Calculated properties

## the coincidence interface of W(110) with N-terminated TiN(111), matched at 14:13 surface cells, rotated by 0.8°, TiN strained by 0.8% and -2.2%
PBEsol results
remark: not checked against measurements; an idealized interface
cleavage work within the tungsten, leaving the interfacial tungsten layer attached: 6.71 J/m2